Computed values

With r2SCAN, we obtain for the (10-14) face of iron cobalt germanide (Fe4Co3Ge) (R-3m) an E_surf of 1.95 J/m2. With r2SCAN, we obtain for Cu2BaGeSe4 (P3_121) a theoretical density of 5.42 g/cm³, an energy relative to competing phases of 6 meV atom⁻¹ and a cohesive energy of the solid of 3.83 eV/atom. Experiment gives Cu2BaGeSe4 (trigonal, P31) a density of 5.451 g/cm³ (from X-ray cell).